## ReWS4, ultrathin sheet, both in-plane lattice constants changed by +2%
PBEsol results
electronic density of states near the Fermi level (within about 0.2 eV): 0.530 states/eV per atom
strain-induced change in total energy: 7.723 meV per atom
mean in-plane stress (σ_xx + σ_yy)/2 (negative in compression): 2.121 N/m